free-standing ZrO₂ slab (parent phase: cubic Fm-3m, orientation: (111), cation layers: 5), adsorbate density 2 H₂O/45 Å² on each face by r²SCAN+rVV10 (remark: not checked against measurements; the film left that phase as it relaxed, and what it became depends on the search; sensitive to the arrangement of H) → effective coordination number in cation layer 1 (counted from the face with the higher vacuum level) 5.9, effective coordination number in cation layer 2 (counted from the face with the higher vacuum level) 6.3, effective coordination number in cation layer 3 (counted from the face with the higher vacuum level) 6.5, effective coordination number in cation layer 4 (counted from the face with the higher vacuum level) 6.5, effective coordination number in cation layer 5 (counted from the face with the higher vacuum level) 6.2
a free-standing (111) film of 3 cation layers cut from polar orthorhombic (Pca21) Hf0.5Zr0.5O2, polar axis c, Hf and Zr in alternate planes, 1×2 cell, with 1 × (O²⁻ added on the positive face and O²⁻ taken off on the negative face) per 91 Å² cell by r²SCAN+rVV10 (remark: not checked against measurements) → effective coordination number in cation layer 1 (counted from the polarization's positive face) 5.5, effective coordination number in cation layer 2 (counted from the polarization's positive face) 6.5, effective coordination number in cation layer 3 (counted from the polarization's positive face) 5.6
vacuum-separated HfO₂ (100) slab containing 6 cation layers and constructed from the monoclinic structure (space group P21/c), surface excess of 1 O per 27 Å² on each side, as peroxo species by r²SCAN+rVV10 (remark: not checked against measurements) → effective coordination number in cation layer 1 (counted from the face with the higher vacuum level) 5.9, effective coordination number in cation layer 2 (counted from the face with the higher vacuum level) 6.7, effective coordination number in cation layer 3 (counted from the face with the higher vacuum level) 6.8, effective coordination number in cation layer 4 (counted from the face with the higher vacuum level) 6.8, effective coordination number in cation layer 5 (counted from the face with the higher vacuum level) 6.7, effective coordination number in cation layer 6 (counted from the face with the higher vacuum level) 6.2